Computed values

Task: estimate the RPBE result for Ti solute at the Σ7(321)[-111] STGB of fcc Rh (1 solute atom per 0.81 nm²) (remark: the same calculation in r2SCAN missed its lab check).
Answer: min E_seg vs. substitutional solute in bulk Rh (E_seg < 0: segregation favored) -0.03 eV